Simulation summary

HSE12 run on CuMoO4-III, -4.5% biaxial strain in the (010) plane (remark: not the ground state) finished: calculated band gap = 3.58 eV
WC run on AuCsMgTe2 (space group Cmme, orthorhombic), +3% biaxial strain in the (010) plane finished: calculated band gap = 1.97 eV
r2SCAN+D3(BJ) run on YInS3 (space group Cmc21) finished: calculated band gap = 2.27 eV
HSE06 run on BaSnF6 (space group Fm-3m), +1.6% biaxial strain in the (001) plane, other dimensions held finished: calculated band gap = 8.01 eV
r2SCAN run on Na2ZnSnSeS3 (space group Cm) finished: calculated band gap = 1.47 eV
GLLB-SC run on S5SeSn3 (space group P3m1, trigonal), -0.75% biaxial strain in the (0001) plane finished: calculated band gap = 1.58 eV
DD-RSH-CAM run on Li2NaP2Y (space group P-3m1, trigonal), on the lattice of NaLi2AcP2 finished: calculated band gap = 1.32 eV
HSE06 run on Cd7S2Se2Te3 (space group R3m, rhombohedral), on the lattice of Hg7S2Se2Te3 finished: calculated band gap = 0.83 eV